Compound	Space group	Theory	Result
Ba2LaFe3O9	P-3m1	r²SCAN+U	main component Vzz of the EFG tensor at Ba 3.02 ×10²¹ V/m²; Ba quadrupolar asymmetry parameter ηQ 0.00; magnitude of CQ(Ba) 17.2 MHz; max. NQR freq. (Ba) 8.62 MHz; main component Vzz of the EFG tensor at La -7.08 ×10²¹ V/m²; La quadrupolar asymmetry parameter ηQ 0.00
K2Tl3Cl5	#12	r²SCAN+rVV10	main component Vzz of the EFG tensor at K -0.24 ×10²¹ V/m²; K quadrupolar asymmetry parameter ηQ 0.82; magnitude of CQ(K) 0.352 MHz; max. NQR freq. (K) 0.195 MHz
Mg2MoCo5B2	#127	r2SCAN meta-GGA	⟨q_Bader⟩(Mg) 1.62 e; ⟨q_Bader⟩(Mo) 0.30 e; ⟨q_Bader⟩(Co) -0.50 e; ⟨q_Bader⟩(B) -0.52 e
CuAl2(P2O7)2	#14	r²SCAN+U	E_hull 0.0 meV atom⁻¹; density 3.10 g/cm3
ordered Hg0.25Zn0.75S	#31	r2SCAN meta-GGA	band-gap shift per unit pressure 42.9 meV/GPa; theoretical band-gap deformation potential dE_g/d ln V -3.12 eV; theoretical V(∂Eg^dir/∂V) -3.12 eV; bulk modulus of elasticity 72.7 GPa
ordered Sc0.125Al0.875N	#8	r2SCAN meta-GGA	main component Vzz of the EFG tensor at Sc 1.76 ×10²¹ V/m²; Sc quadrupolar asymmetry parameter ηQ 0.25; magnitude of CQ(Sc) 9.35 MHz; max. NQR freq. (Sc) 1.99 MHz
Sr2PdP2	#12	r2SCAN meta-GGA	unscreened plasma frequency 2.38 eV; √⟨v_F²⟩ 3.72 ×10⁵ m/s; resistivity–mean free path product (ρλ) 36.4 ×10⁻¹⁶ Ω m²; minimum plasma energy ħω_p 0.75 eV; largest intraband plasma frequency 3.76 eV; resistivity scaling figure of merit ρλ for the best axis 16.0 ×10⁻¹⁶ Ω m²
Ca2Mg3Ag2	#12	r2SCAN meta-GGA	width of the hyperbolic frequency range 0.00 eV; interband ε2 averaged over 800–2500 nm 41
HgMnBr3	#12	r²SCAN+U+rVV10	shortest Hg–Br bond length 2.58 Å; smallest mercury–mercury separation d_min 2.58 Å; shortest Mn–Br bond length 2.63 Å
MgPd2Zn2	P4/mbm	r2SCAN meta-GGA	reflectance at a wavelength of 450 nm 55 %; reflectance at a wavelength of 550 nm 57 %; reflectance at a wavelength of 633 nm 60 %; reflectance at a wavelength of 650 nm 59 %
GeO2	#9	r2SCAN meta-GGA	electron m* at 14° relative to [10−1] 0.47 m_e; electron m* at 14° relative to [101] 0.49 m_e; conduction-band effective mass along b 0.51 m_e
K4ZnCl6	#167	r²SCAN+rVV10 shifted to the HSE06 gap	static refractive index n(0) 1.64; high-frequency relative permittivity 2.69; refractive index at 589 nm 1.66; zero-frequency electronic birefringence Δn(0) 0.005; birefringence (λ = 589 nm) 0.005; constringence 47